When tetragonal Li₂MgSiTe₄ in I-4 (cell parameters taken from Li₂MgGeTe₄) is calculated with HSE12, the computed minimum direct band gap is 2.952 eV.

When monoclinic LaCN₂Cl in P2₁/m (-3.6% biaxial strain parallel to (001)) is calculated with HSE06@PBE, the computed minimum direct band gap is 5.405 eV.

We ran HSE06 on AgAuIn2S4 in P2221 and found that its computed minimum direct band gap is 0.803 eV and its directional harmonic mean hole mass ⟨1/m_h*⟩⁻¹ is 0.297 mₑ.

When CO2 in P42/mnm (at 6 GPa) is calculated with evGW0@r2SCAN (remark: doubtful: the step to a band edge, which was taken from another method's bands, may not hold here), the computed minimum direct band gap is 11.76 eV.

When BaZn2As2 in P-3m1 is calculated with r2SCAN-L, the computed minimum direct band gap is 0.465 eV.

We ran r2SCAN+D3(BJ) on Zr3TiS8 in R-3m (at 4 GPa) and found that its computed minimum direct band gap is 0.277 eV.

When cubic HfMnIrGe in F-43m is calculated with HISS, the computed minimum direct band gap is 1.469 eV, the directional harmonic mean hole mass ⟨1/m_h*⟩⁻¹ is 0.258 mₑ, the G_VRH is 127.0 GPa, the aggregate Young's modulus Y (VRH) is 321.6 GPa, the C11 is 377.2 GPa and the C12 is 154.4 GPa.

When triclinic C₉H₅N in P-1 (at 1.5 GPa) is calculated with HSE06+D3(BJ), the computed minimum direct band gap is 3.917 eV.

We ran HSE06 on CuAlSSe in I212121 (+3% biaxial strain in the (010) plane, other dimensions held) and found that its computed minimum direct band gap is 2.446 eV.

We ran HSE12s on monoclinic ordered Hg₀.₅Zn₀.₅S₀.₅Se₀.₅ in Cm and found that its computed minimum direct band gap is 1.260 eV.

We ran rVV10 on monoclinic C₈H₈N₂Se₂ in C2/c (at 3 GPa) and found that its computed minimum direct band gap is 1.078 eV.

We ran r2SCAN+SOC on orthorhombic BaScAuTe₃ in Cmcm and found that its computed minimum direct band gap is 0.501 eV.